DFT results

crystal	symmetry	system	theory	remark	mean electron effective mass [electron masses]	experiment
In4Se3S	P3m1, No. 156	-	PBE+rVV10L	-	0.08	-
YIn3O6	R3	-	PBEsol	-	0.26	-
CdZn2Se3	P3m1, No. 156	under uniaxial strain of +0.5% in the [11-20] direction	r2SCAN	-	0.12	-
SnGeS3Se	P1	-1.5% biaxial strain in the (001) plane	rSCAN	-	0.36	-
Ge5Si11	Pm, No. 6	(001)-plane biaxial strain: -0.5%	PBE	-	0.27	-
ZrTiO4	Cmmm	-	PBEsol	doubtful	0.90	-
Hf2ZrGe2O10	R3m, No. 160	-	vdW-DF	-	0.78	-
YGaAlN3	P21, No. 4	uniaxial strain ∥ [010]: +2.4%, transverse dimensions constant	PBE	-	0.98	-
defect chalcopyrite CdIn2Te4	-	under uniaxial strain of -0.8% in the [001] direction	PBEsol	-	0.09	unstrained CdIn2Te4 (I-4): electron mass 0.15 m_e (approximate, thermoelectric power)
CdScInO4	R3m, No. 160	under uniaxial strain of +1.5% in the [0001] direction	PBE	-	0.24	-
Ge3SiO8	C2, No. 5	-	LDA	-	0.47	-
InGa2AlO6	R3, No. 146	(0001)-plane biaxial strain: +1%	mBJ	-	0.32	-
BeBr2	Ibam	-	PBE+D3(BJ)	doubtful: the result may have an error that comes from the set-up or the analysis	0.42	-
Ca4SnPbO8	P2/m, No. 10	-3% equibiaxial strain in (100), other strain components zero	r2SCAN	-	0.45	-
Sn3N4	P31c, No. 159	-	r2SCAN	-	0.12	-
KLaSn2O6	P4/mmm, No. 123	-	WC	-	0.17	-
Hf2ZrTiO8	Pmm2, No. 25	(001)-plane biaxial strain: +1%	PBEsol	-	1.19	-
W2MoO9	Cmmm, No. 65	-	PBEsol	doubtful: the gap is so narrow that the bands may be inverted	0.23	-
InCu7O4	C2/m, No. 12	-	PBE	-	0.23	-
LaYAl2O6	I-42m	-	PBEsol	-	0.63	-
calcite-type SrCO3	-	under uniaxial strain of -1.5% in the [1-100] direction	PBEsol	-	0.73	-
Al4TeSeS2	P3m1, No. 156	-	PBE+D3(BJ)	doubtful: the gap is so narrow that the bands may be inverted	0.53	-
TiGeO4	Pmn21, No. 31	-	PBE+U	-	0.50	-
Na2ZnO2	Ibam	-	PBEsol	-	0.29	-